Simulation summary

PBEsol run on SnWS2Te2 (space group No. 44) finished: average volume per atom = 27.6 Å³ per atom
vdW-DF-C09 run on LiMo3Te6 (space group P-3m1) finished: average DOS within approximately ±0.2 eV of the Fermi level = 0.578 states/eV per atom